At the BEEF-vdW level, intermetallic Cu$_{8}$In in I4/mmm shows a near-Fermi-level density of states (DOS, window half-width ≈ 0.2 eV) of 0.306 states/eV per atom.

According to DFT-LDA, a neutral Cl-on-Br antisite in a sheet of ZrBrCl (36-atom supercell) (remark: doubtful) has an IP of 4.28 eV.

At the PET-OMat-S (machine-learned potential) level, a neutral Mg-on-Si antisite in Mg$_{2}$Pt$_{3}$Si (magnesium platinum silicide) in R$\bar{3}$m (24-atom supercell, referenced to the pure elements) shows a defect formation enthalpy ΔH$_{f}$ of 0.53 eV.

According to PET-OMat-S+D3(BJ) (machine-learned potential), Mg on the Au site in Ba$_{3}$Au$_{2}$Zn$_{2}$As$_{4}$ (barium gold zinc arsenide) in P$\bar{3}$m1 (1 out of 6) has a ΔE$_{sub}$ of 0.36 eV.